DFT results

## Ba<sub>2</sub>ZrTiO<sub>6</sub> (P4/mmm)
r²SCAN results
electron band mass: 0.67 m_0

## germanium difluoride (P2<sub>1</sub>2<sub>1</sub>2<sub>1</sub>), +1.5% uniaxial strain along [001]
PBE results
electron band mass: 1.17 m_0

## SnSi<sub>4</sub>C<sub>5</sub> (P3m1), +0.75% biaxial strain in the (0001) plane
vdW-DF-C09 results
electron band mass: 0.33 m_0

## ordered Ba₀.₅Sr₀.₅HfO₃ (P4/mmm, #123), biaxially strained by -2% in the (001) plane
PBEsol results
electron band mass: 0.47 m_0

## mercuric sulfate (F-43m)
PBEsol results
electron band mass: 0.44 m_0

## ZrPtS4 (P2/m), -1% biaxial strain in the (100) plane
rev-vdW-DF2 results
electron band mass: 0.40 m_0

## CaHfTa<sub>2</sub>O<sub>8</sub> (P2), -1.6% uniaxial strain along [001]
optB88-vdW results
remark: doubtful
electron band mass: 1.46 m_0

## Li2ZrF6 (P-31m), +1% biaxial strain in the (0001) plane, other dimensions held
PBEsol results
remark: doubtful
electron band mass: 4.51 m_0

## WMo<sub>3</sub>S<sub>8</sub> (Pmm2), -1.2% biaxial strain in the (010) plane
optB88-vdW results
remark: doubtful
electron band mass: 0.69 m_0

## LiBiHfZrO<sub>6</sub> (I-4)
RPBE results
electron band mass: 0.48 m_0

## W2SSe3, sheet
PBE results
remark: doubtful
electron band mass: 0.45 m_0

## Mg<sub>3</sub>ZnO<sub>4</sub> (Cmmm)
LAK results
electron band mass: 0.33 m_0

## Be2ZnCd3SSe5 (P3m1)
PBE results
electron band mass: 0.12 m_0

## hafnium titanate (P-42<sub>1</sub>m)
PBE results
remark: doubtful
electron band mass: 3.47 m_0

## CdZn<sub>2</sub>S<sub>3</sub> (P3m1), +0.8% biaxial strain in the (0001) plane
mBJ results
electron band mass: 0.28 m_0

## beta-germanium nitride, -1.2% biaxial strain in the (0001) plane
PBEsol results
electron band mass: 0.25 m_0

## In<sub>3</sub>ScN<sub>4</sub> (P3m1)
LAK results
electron band mass: 0.15 m_0

## GaAl<sub>3</sub>N<sub>4</sub> (Pm), +2.4% shear strain between [100] and [010]
PBEsol results
electron band mass: 0.27 m_0

## HfGeN<sub>2</sub> (C2/m)
r²SCAN results
electron band mass: 0.63 m_0

## scandium niobate (P-4m2), at 12 GPa
mBJ results
remark: doubtful
electron band mass: 0.87 m_0

## La<sub>2</sub>SO<sub>6</sub> (C2/c)
PBE results
electron band mass: 2.06 m_0

## AgLiCaS<sub>2</sub> (I-4m2)
r²SCAN results
electron band mass: 0.27 m_0

## thallium lead iodide (Pm-3m), at 2 GPa
PBEsol results
electron band mass: 0.13 m_0

## tetragonal Ruddlesden-Popper Sr<sub>3</sub>Hf<sub>2</sub>O<sub>7</sub>, -0.8% biaxial strain in the (001) plane
PBE results
electron band mass: 0.51 m_0